Formula & Space group & Case & Functional & Remark & Result \\
\hline
monoclinic AlGaO3 & - & - & PBEsol & - & volumetric mass density 4.768 g/cm^3; average distance from each atom to its closest neighbor 1.807 Å; cell parameter a 12.11 Å; lattice parameter b 2.996 Å; c lattice constant 5.713 Å; conventional unit cell angle β 103.5 deg \\
Cs2PdF6 & Fm-3m & point defect Au_Pd, 1-in-4 replacement & r²SCAN & - & total magnetic moment per cell 1 μ_B; highest spin magnetic moment among all atomic sites 0.429 μ_B \\
Sb4S3Te3 & Cm & sheet, 1 layer & HSE06@PBE & - & computed smallest direct gap 1.383 eV \\
WMoSe2Te2 & P-6m2 & neutral Se-on-W antisite, 24-atom cell, from the pure elements & rVV10 & - & formation energy E_f 3.62 eV \\
Ca3NbO4 & Pm-3m & Lu substituting for Ca, 1 in 12 & r2SCAN+SOC & doubtful: it includes the strain energy of another functional's geometry & substitution energy -0.30 eV \\
FeNiSi2 & Pmn2_1 & - & LDA & doubtful: it includes the strain energy of another functional's geometry & ΔHf -0.60 eV per atom \\
MgO & - & point defect N_O, 1-in-16 replacement & PBEsol & - & substitution energy 6.06 eV \\
Nb2OC & Imm2 & neutral point defect V_Nb (next to 4 C and 2 O), cell size N_atoms = 36 & HSE06 & doubtful & total magnetic moment per cell 0.250 μ_B; highest spin magnetic moment among all atomic sites 0.053 μ_B \\